Simulation summary

YMg3Ga2 (Immm) / r²SCAN / elastic shear modulus: 36 GPa / Young's modulus: 89 GPa
FeB-type TiSi (Pnma, #62) / r²SCAN / elastic shear modulus: 106 GPa / Young's modulus: 259 GPa; vs observed: Young's modulus 214.84 GPa